[PBEsol] NpSb2 (neptunium diantimonide) (No. 129) (remark: not the ground state): density of states within about 0.2 eV of the Fermi energy = 2.739 states/eV per atom, spin polarization near E_F = 79.75 %, largest on-site spin moment = 3.257 μB; vs experimental value: NpSb2 (LaSb2 type, Cmce): ordered moment 1.9 μB (for Np)
[r2SCAN] Nb8Au (No. 139): density of states within about 0.2 eV of the Fermi energy = 0.857 states/eV per atom
[HSEsol] HfZr3Sb2As2 (No. 156) (remark: doubtful): density of states within about 0.2 eV of the Fermi energy = 0.225 states/eV per atom
[HSE06] PdO2F (C2221), +3% biaxial strain in the (010) plane: density of states within about 0.2 eV of the Fermi energy = 0.369 states/eV per atom
[LAK] Ir7Sn (No. 225) (remark: doubtful: the average over energy may be far from the value at the Fermi level itself, and can even change the other way): density of states within about 0.2 eV of the Fermi energy = 0.694 states/eV per atom
[LDA] Sn2Te3 (No. 166), biaxially strained by +1.5% in the (0001) plane: density of states within about 0.2 eV of the Fermi energy = 0.404 states/eV per atom, strain energy = 1.985 meV per atom, mean in-plane stress (negative in compression) = 0.629 GPa
[r2SCAN] BaCa2Cd (No. 63): density of states within about 0.2 eV of the Fermi energy = 1.091 states/eV per atom, G_VRH = 7.44 GPa, VRH-averaged elastic modulus E = 19.62 GPa, Hill-averaged Poisson ratio = 0.318, v_L (polycrystal) = 2.905 km/s, polycrystalline transverse sound velocity = 1.500 km/s
[AM05] RuZrNbN2 (No. 160), uniaxial strain ε = -3% along [0001]: density of states within about 0.2 eV of the Fermi energy = 0.631 states/eV per atom
[PBEsol] Mo2GaSi (No. 194): density of states within about 0.2 eV of the Fermi energy = 0.613 states/eV per atom
[SOGGA11] L12 TiCo3 (Pm-3m), +2.4% uniaxial strain along [111], other dimensions held: density of states within about 0.2 eV of the Fermi energy = 1.298 states/eV per atom, average v_F = 2.106 10⁵ m/s, spin polarization near E_F = -74.77 %, largest on-site spin moment = 1.092 μB, strain energy = 5.586 meV per atom, uniaxial tensile stress (negative in compression) = 6.890 GPa
[PBEsol] Na2CoF6 (Fm-3m): density of states within about 0.2 eV of the Fermi energy = 0.750 states/eV per atom, spin polarization near E_F = -100 %, largest on-site spin moment = 0.792 μB
[vdW-DF-cx] ZnCu4In (No. 216): density of states within about 0.2 eV of the Fermi energy = 0.411 states/eV per atom
[PBEsol] Al5N2PAs2 (R3m): density of states within about 0.2 eV of the Fermi energy = 0.092 states/eV per atom
[PBEsol] Hf3Pt2NiAl3 (No. 189), +2.4% [0001] uniaxial strain, lateral dimensions fixed: density of states within about 0.2 eV of the Fermi energy = 0.356 states/eV per atom, strain energy = 6.181 meV per atom, uniaxial tensile stress (negative in compression) = 4.461 GPa
[PBEsol] SbP (C2/m), at 2 GPa: density of states within about 0.2 eV of the Fermi energy = 0.275 states/eV per atom, average v_F = 8.407 10⁵ m/s
[r2SCAN] Cr8Co (No. 139), biaxially strained by +1.5% in the (001) plane (remark: doubtful): density of states within about 0.2 eV of the Fermi energy = 0.776 states/eV per atom, spin polarization near E_F = 15.09 %, largest on-site spin moment = 1.701 μB, strain energy = 6.714 meV per atom, mean in-plane stress (negative in compression) = 6.289 GPa